Calculated properties

## In5GaSe6 [Cm], -1% biaxial strain in the (001) plane
HSE06+D3 results
unit cell dimension a: 20.51 angstrom
unit-cell edge length b: 3.938 angstrom
unit-cell parameter c: 8.880 angstrom
crystal density: 5.360 g/cc
average nearest-neighbor distance: 2.582 angstrom
minimum first-shell coordination distance d$_{min}$ of Se: 2.452 angstrom

## Sc4InY2As7 [R-3m], at 4.5 GPa
r2SCAN results
unit cell dimension a: 3.910 angstrom
unit-cell parameter c: 66.93 angstrom
crystal density: 5.605 g/cc
average nearest-neighbor distance: 2.746 angstrom
⟨d$_{NN}$⟩ (As site, 6-fold coordination): 2.764 angstrom